formula  case  method  remark  result
reaction SiFI₃* → SiFI₂* + I* on Si-terminated ZrSi₂(021) (axes c < a < b)  -  harmonic transition-state theory on RPBE//rev-vdW-DF2  the saddle is mainly another motion than the bond's breaking  log10 of the backward rate constant in s⁻¹ (300 °C, per site at unit coverages) 0.0; log10 of the reaction probability per collision from the gas (300 °C) -8.0
reaction Si3H8* → SiH3SiH2* + SiH3* on Ni-terminated δ-Ni2Si(100) (axes b < a < c) precovered with 13.4 Si per nm²  1.05 nm² cell  harmonic transition-state theory on RPBE//rev-vdW-DF2  the surface itself rearranges  log10 of the backward rate constant in s⁻¹ (300 °C, per site at unit coverages) -7.8; log10 of the reaction probability per collision from the gas (300 °C) -15.0
reaction HI* → H* + I* on Ru(0001) precovered with 1.9 (EtCp) per nm²  1.59 nm² cell  harmonic transition-state theory on RPBE//rev-vdW-DF2  -  log10 of the backward rate constant in s⁻¹ (300 °C, per site at unit coverages) -7.4
SiH₃CH₃* → CH₃* + SiH₃* over NiSi(111) terminated by Ni and Si, iPr-amd precoverage 1.3 nm⁻²  1.54 nm² cell, iPr-amd: N,N'-diisopropylacetamidinate  harmonic transition-state theory on r²SCAN+rVV10//rev-vdW-DF2  the same calculation in rev-vdW-DF2 missed its lab check on clean surfaces' barriers; only an estimate, as no saddle converged  log10 of the backward rate constant in s⁻¹ (300 °C, per site at unit coverages) -7.4; log10 of the reaction probability per collision from the gas (300 °C, if the layer doesn't block it) -10.2